First-principles data

Q: What does r2SCAN give for the (C_{N}–Zr_{Al}) defect complex in 2H-AlN?
A: The (3+/+) defect level above the top of the valence band is -0.62 eV, the (+/0) defect level above the top of the valence band is 0.68 eV and the (0/−) defect level above the top of the valence band is 4.90 eV.